Simulation summary

Formula	System	Method	Remark	A<sub>iso</sub>(¹¹⁵In) [MHz]	b(¹¹⁵In) (A∥ = a + 2b) [MHz]
cubic In<sub>2</sub>O<sub>3</sub>	complex formed by N incorporated on the O sublattice and Zn incorporated on the In sublattice (NO–ZnIn), charge +3, spin 1/2, on the In site with 6 O at a mean 2.19 Å, about C1 symmetry, nucleus: In with 6 O at 2.10 to 2.24 Å, 3.03 Å from the atom with the most spin	r²SCAN on HSE06 geometries	the isotropic part lacks core polarization	131	6.74